DFT results

According to harmonic transition-state theory on RPBE//rev-vdW-DF2, the dissociation of Al(N(CH$_{3}$)$_{2}$)2(Me-amd)* into Al(N(CH$_{3}$)$_{2}$)2* and Me-amd* on Al/Co-terminated CoAl(110) (Me-amd: N,N'-dimethylacetamidinate) (remark: the program warned about an electronic state) has a log10 of the reverse rate constant in s⁻¹ at 300 °C, per site at unit coverages of 2.1 and a log10 of the reaction probability per incident gas molecule at 300 °C of -16.0.

According to HSE06-D3(BJ)//r2SCAN+rVV10, an inhibitor layer of 1-octanethiol (bound by OctSH + NH2* → C8H17S* + NH3) on amorphous Si3N4 with 4.3 NH2 and 4.3 NH per nm² (1.16 nm² cell) (remark: r2SCAN+rVV10 missed its lab check on layers' densities and losses; one patch of a glass that a learned potential made; the slab has a lower form; this layer may not form) has a reaction energy per additional molecule on increasing the coverage from 0 to 0.9 nm⁻² of -0.94 eV, a reaction energy per additional molecule on increasing the coverage from 0.9 to 1.7 nm⁻² of -0.80 eV, a reaction energy per additional molecule on increasing the coverage from 1.7 to 2.6 nm⁻² of -0.48 eV, a reaction energy per additional molecule on increasing the coverage from 2.6 to 3.4 nm⁻² of -0.48 eV and a reaction energy per additional molecule on increasing the coverage from 3.4 to 4.3 nm⁻² of 0.10 eV.